Calculated properties

Formula	Symmetry	Case	Theory	Remark	Result
La4FeCuCo2Ge8	Cm, monoclinic	at 2.5 GPa	GGA-PBEsol	-	volume 18 Å³ per atom
C4H10	P21/c	at 3 GPa	mTASK	doubtful	hole mass (harmonic mean over directions) 2.117 m_e
Ge3Si4C3	Cm, monoclinic	+1.5% biaxial strain in the (100) plane, other dimensions held	AM05	-	density of states within about 0.2 eV of the Fermi level 0.095 states/eV per atom
Re3Pt12Cu	P4/mmm, tetragonal	-	r²SCAN	-	volume 15 Å³ per atom